Q: What does r2SCAN meta-GGA give for Ca2ScO3 in Immm?
A: The ε′(633 nm) is -1.3 and the imaginary permittivity ε″ at 633 nm is 1.2.